{"compound": "amorphous InGaZnO4 with a low mass density of 4.75 g cm⁻³", "system": "O atom (bonded to 2 In and 2 Zn at 1.88 to 2.28 Å), defect-free, quenched sample 6", "method": "HSE06 on r2SCAN geometries", "remark": "such values missed their lab check; a learned potential made the glass", "NQCC C_Q for ¹⁷O [MHz]": 2.44}